Calculated properties

## Hg<sub>6</sub>STe<sub>5</sub> (space group P3m1, #156), neutral S-on-Hg antisite defect (S<sub>Hg</sub>) (site 1 of 6), relative to the pure elements, supercell of 36 atoms
PET-OMat-S (machine-learned potential) results
defect formation energy: 1.62 eV

## Ge3C (space group P3m1), (11-20) surface, 5.5 Å film
DFT (LDA) results
calculated band gap: 0.00 eV